Computed values

crystal	system	theory	remark	result
amorphous In-Ga-Zn oxide (In:Ga:Zn = 1:1:2)	Zn atom (bonded to 4 O at 1.90 to 2.22 Å), defect-free, quenched sample 1	r2SCAN	such values missed their lab check; a learned potential made the glass; the sign means little, as η is near 1	⁶⁷Zn C_Q 29.1 MHz; EFG asymmetry parameter η 0.93
amorphous Ga-Zn-O with Ga:Zn = 2:1	Zn atom (bonded to 4 O; 3.08 Å from the defect) at an O vacancy holding one H (charge -1; as H on metal; the missing O was bonded to 2 Ga and 1 Zn; nearest metals Ga at 1.4 Å, Zn at 1.5 Å, Ga at 2.1 Å, Zn at 3.1 Å and Ga at 3.3 Å)	r2SCAN	such values missed their lab check; a learned potential made the glass; metals trap two of the electrons, and in HSE06 such forms are almost never as stable as charge +1	⁶⁷Zn C_Q -30.1 MHz; EFG asymmetry parameter η 0.61
amorphous mixed oxide of indium, gallium and zinc in the atomic proportions 1:1:4	Zn atom (bonded to 4 O; 3.05 Å from the defect) at an O vacancy holding two H (charge 0; as two H on metals; the missing O was bonded to 4 Zn; nearest metals Zn at 1.9 Å, Zn at 2.0 Å, Zn at 2.1 Å, Zn at 2.1 Å and Zn at 3.7 Å)	LAK on r²SCAN geometries	such values missed their lab check; a learned potential made the glass; includes a lasting rearrangement of the glass	⁶⁷Zn C_Q 17.1 MHz
low-density amorphous InGaZnO4 (5.24 g/cm³)	Zn atom (bonded to 3 O; to 4 O without the defect; 1.80 Å from the defect) at an O vacancy holding one H (charge -1; as H on metal; the missing O was bonded to 2 In and 2 Zn; nearest metals In at 1.7 Å, Zn at 1.8 Å, In at 2.1 Å, Zn at 2.3 Å and Ga at 3.4 Å)	r2SCAN	such values missed their lab check; a learned potential made the glass; it may ionize in a larger cell; metals trap two of the electrons, and in HSE06 such forms are almost never as stable as charge +1; the sign means little, as η is near 1	⁶⁷Zn C_Q 26.4 MHz; EFG asymmetry parameter η 0.90